Computed values

## monoclinic YZn11Al (C2/m)
r2SCAN meta-GGA results
cell volume per atom: 15.3 Å^3/atom